First-principles data

[optB88-vdW//r2SCAN+rVV10] Mo(110) (clean surface), reaction [C5H4N]* + MoO2Cl2 → Cl* + [C5H4N]MoO2Cl* at a full inhibitor layer of pyridine (bound by pyridine → C5H4N* + ½ H2; 4.6 per nm²), 1.54 nm² cell (remark: not checked against measurements): reaction energy before product desorption, relative to the separated reactants = -0.20 eV
[transition-state theory on r2SCAN+rVV10] bare TiN(100) slab, reaction [C5H4N]* + Mo(CO)6 → [C5H4N]Mo(CO)5* + CO at a full inhibitor layer of pyridine (bound by pyridine → C5H4N* + ½ H2; 4.5 per nm²), less one molecule per cell,, 1.78 nm² cell, gas at 10 Pa (remark: not checked against measurements; from a constrained structure, not a true saddle; its electronic state is in doubt; the final products' energy is unknown; with estimated vibrations): log10 of the site-normalized net reaction rate in s⁻¹ at 150 °C, with competing channels neglected = -44.2, log10 of the site-normalized net reaction rate in s⁻¹ at 250 °C, with competing channels neglected = -36.1, log10 of the site-normalized net reaction rate in s⁻¹ at 350 °C, with competing channels neglected = -30.6
[optB88-vdW//r2SCAN+rVV10] W(110) (clean surface), reaction HfCp(NMe2)3 → C11H22HfN3* + H* (by C-H scission; HfCp(NMe2)3 = (cyclopentadienyl)tris(dimethylamido)hafnium) at a full inhibitor layer of butyltrihydroxysilane (bound by Si(nBu)(OH)3 → SiC4H11O3* + ½ H2; 5.4 per nm²), 1.48 nm² cell (remark: not checked against measurements; a surface atom is drawn up, over an unknown barrier; from a constrained structure, not a true saddle; its electronic state is in doubt): transition-state energy referenced to the reactants at infinite separation = 9.05 eV, activation barrier from the adsorbed state = 9.82 eV, E_TS(inhibited) − E_TS(uninhibited), each at its best site = 11.57 eV
[ωB97M-V//r2SCAN+rVV10] amorphous MoO3 with 4.1 OH per nm² (a model of molybdenum's native oxide), carrying the product of MoOCl4 → MoOCl3* + Cl*, reaction MoOCl3* + H2 → MoHCl3(OH)*, 1.46 nm² cell (remark: not checked against measurements; one patch of a glass that a learned potential made; the precursor's own reaction is doubtful): activation barrier from the adsorbed state = 2.38 eV, transition-state energy referenced to the reactants at infinite separation = 2.35 eV, reaction energy before product desorption, relative to the separated reactants = 0.94 eV